paraelectric hexagonal YGaO3
functional: r2SCAN meta-GGA
remark: has imaginary modes
most imaginary phonon frequency: -119 cm^-1
ω_max: 733 cm^-1

Ta2Rh2GaSb (I-42d), p-type carriers
functional: HSE06 with spin–orbit coupling
maximum S²σ/τ at 300 K for abs(S) ≥ 100 μV/K: 7.3 ×10¹⁰ W/(m K² s)